| compound | space group | method | E_form [eV/atom] |
|---|---|---|---|
| ordered SnTe0.8Se0.2 | R-3m, No. 166 | vdW-DF-cx | -0.31 |
| Ta3NbSe2 | P4mm | vdW-DF-cx | -0.51 |